Q: What does harmonic transition-state theory on rev-vdW-DF2 give for the elementary step OCHNCHC(O)O* + * → OCHNCHCO* + O* on Cu(111) (remark: this method missed its lab check on barriers)?
A: The log10 of the rate constant of the forward reaction in s⁻¹ at 200 °C is 3.4, the log10 of the rate constant of the forward reaction in s⁻¹ at 300 °C is 5.2, the log10 of the rate constant of the forward reaction in s⁻¹ at 400 °C is 6.4 and the log10 of the site-normalized backward rate constant in s⁻¹ at unit coverages, 300 °C is 10.8.

Task: estimate the harmonic transition-state theory on rev-vdW-DF2 result for the elementary step SiF2CH3* + * → SiFCH3* + F* on Mo(110) (remark: this method missed its lab check on barriers).
Answer: log10 of the rate constant of the forward reaction in s⁻¹ at 200 °C 7.5, log10 of the rate constant of the forward reaction in s⁻¹ at 300 °C 8.5, log10 of the rate constant of the forward reaction in s⁻¹ at 400 °C 9.2 and log10 of the site-normalized backward rate constant in s⁻¹ at unit coverages, 300 °C 9.9

Q: What does r2SCAN give for a Ga atom (bonded to 4 O; 3.50 Å from the defect) at interstitial H (charge -1; as H on metal; nearest metals Ga at 1.6 Å, In at 2.1 Å, In at 2.7 Å, Zn at 3.3 Å and In at 3.4 Å) in amorphous InGaZnO4 (a-InGaZnO4) (remark: not checked against measurements; a learned potential made the glass; usually not the lowest form at this charge; without the cell's charged background, about 0.2 eV higher per unit of positive charge; with the core hole its sign may differ)?
A: The Ga 1s XPS binding energy shift (initial-state approximation) referenced to the mean of all Ga sites in the defect-free film is 0.03 eV and the initial-state Ga 1s core-level binding energy shift relative to the same atom in the defect-free structure is -0.84 eV.

Task: estimate the PBEsol result for ZrO2:La,F (P21/c monoclinic) with 3.12% cation-site La and 1.56% anion-site F (stress-free, one quasi-random Zr31LaO63F cell) (remark: not checked against measurements).
Answer: mean optical dielectric constant 5.25

Q: What does optB88-vdW//rev-vdW-DF2 give for dissociation of adsorbed cyclo[C(C(C)(CH2))CCHC(CH2)CHCH] into cyclo[C(C(C)(CH2))CCC(CH2)CHCH]* and H* on Ru(10-15) (remark: not checked against measurements)?
A: The ΔE_rxn (species adsorbed separately) is -0.17 eV.

Q: What does r2SCAN+rVV10 give for the reaction Si-F + HF → Si-F + HF of one molecule with one Si-F bond in fluorosilicate glass (SiOF) with 7% F (modelled as Si36F8O68) (at one 1.59 Å bond picked for a low product, with the attacked Si bonded to 1 F and 3 O, and the leaving F to 1 Si, at the transition state) (remark: the glass is a bond-switching model)?
A: The imaginary-mode wavenumber with the rest of the host held rigid is 414 cm⁻¹, the separation between the Si under attack and the departing F is 1.91 angstrom, the distance from the molecule-derived F to the attacked Si site is 1.89 angstrom, the distance between the attacking molecule's fluorine and the transferring hydrogen is 1.17 angstrom and the d(F_leaving–H_transferred) is 1.14 angstrom.

Task: estimate the PBEsol result for non-polar orthorhombic (Pbcn) HfO2 with Zr on 75% of the cation sites, with the dopants filling adjacent cation planes in turn, normal to the polar phase's b axis (stress-free, Zr24Hf8O64 cell) (remark: not checked against measurements).
Answer: energy difference from the polar Pca2_1 phase, E − E(Pca2_1) 96.3 meV per formula unit

Task: estimate the r2SCAN+rVV10 result for the reaction MoOF4 → MoOF3* + F* on amorphous Si3N4 surface with 4.3 NH2 nm⁻² and 4.3 NH nm⁻² (1.16 nm² cell) (remark: one patch of a glass that a learned potential made; the slab has a lower form).
Answer: qB(reacting Si, TS) from Bader charge analysis 3.19 e, qB(reacting N, TS) from Bader charge analysis -1.71 e, qB(reacting Mo, TS) from Bader charge analysis 2.91 e and qB(reacting F, TS) from Bader charge analysis -0.84 e